{"formula": "NiTa", "sg": "R-3m", "xc": "r²SCAN", "remark": "the magnetic order is undecided", "net magnetic moment μ [μB per atom]": 0.1}
{"formula": "K2PdCl6(110) [Fm-3m] on a Ge(110) [Fd-3m] substrate, lattice match 2", "xc": "r2SCAN+rVV10 with HSE06 band edges", "hole barrier from K2PdCl6 into Ge [eV]": -2.22, "electron barrier from Ge into K2PdCl6 [eV]": -0.754}
{"formula": "AlAs(110) [F-43m]/AuBr(001) [P42/ncm]", "xc": "r2SCAN+rVV10", "ideal work of separation [J/m2]": 0.171, "closest atomic contact across the interface [angstrom]": 3.45, "interfacial dipole [eV]": -0.0185}
{"formula": "Al(111) [Fm-3m]/Co2Si(100) [Pnma]", "xc": "r2SCAN+rVV10", "ideal work of separation [J/m2]": 4.34, "closest atomic contact across the interface [angstrom]": 2.25, "work function difference (Al minus Co2Si) [eV]": 0.0749}